Computed values

Task: estimate the HSE06 on r2SCAN geometries result for a Zn atom (bonded to 4 O; 2.44 Å from the defect) at interstitial H (charge +1; as a hydroxyl; nearest metals Zn at 2.3 Å, Zn at 2.4 Å, Zn at 2.8 Å, Zn at 2.8 Å and Zn at 2.8 Å) in amorphous oxide of In and Zn in the atomic ratio 1:5 (remark: such values missed their lab check; a learned potential made the glass).
Answer: ⁶⁷Zn C_Q -26.7 MHz